Computed values

crystal, symmetry, theory, result
NaSrBiCl6, "P-31c, trigonal", r²SCAN+SOC, SOC-induced valence-band spin splitting 0.00 meV; valence-band spin-splitting strength α_v 0.00 eV Å; spin-splitting energy ΔE (CB) 0.00 meV; spin-splitting strength α in the conduction band 0.00 eV Å
monoclinic disilver dimolybdate, "P21/c, monoclinic", r²SCAN+SOC, SOC-induced valence-band spin splitting 0.00 meV; valence-band spin-splitting strength α_v 0.00 eV Å; spin-splitting energy ΔE (CB) 0.00 meV; spin-splitting strength α in the conduction band 0.00 eV Å
K2HgGeCl6, "R3, rhombohedral", r²SCAN+SOC, SOC-induced valence-band spin splitting 0.00 meV; spin-splitting energy ΔE (CB) 0.00 meV
Tl5NbS4Cl2, "Amm2, orthorhombic", r²SCAN+SOC, SOC-induced valence-band spin splitting 2 meV; valence-band spin-splitting strength α_v 0.07 eV Å; spin-splitting energy ΔE (CB) 230 meV; spin-splitting strength α in the conduction band 1.1 eV Å
RaSrBiI, "R3m, rhombohedral", r²SCAN+SOC, SOC-induced valence-band spin splitting 0.00 meV; spin-splitting energy ΔE (CB) 2 meV; spin-splitting strength α in the conduction band 0.15 eV Å
CdP4O11, "P-1, triclinic", r²SCAN+SOC, SOC-induced valence-band spin splitting 0.00 meV; valence-band spin-splitting strength α_v 0.00 eV Å; spin-splitting energy ΔE (CB) 0.00 meV; spin-splitting strength α in the conduction band 0.00 eV Å
ZrO(SO4) (zirconyl sulphate), "Pnma, orthorhombic", r²SCAN+SOC, SOC-induced valence-band spin splitting 0.00 meV; valence-band spin-splitting strength α_v 0.00 eV Å; spin-splitting energy ΔE (CB) 0.00 meV; spin-splitting strength α in the conduction band 0.00 eV Å
C9H10N4O2S, "P-1, triclinic", r²SCAN+SOC, SOC-induced valence-band spin splitting 0.00 meV; valence-band spin-splitting strength α_v 0.00 eV Å; spin-splitting energy ΔE (CB) 0.00 meV; spin-splitting strength α in the conduction band 0.00 eV Å